r2SCAN+U run on V4CaO9 (P4/n) finished: energy of formation = -2.66 eV per atom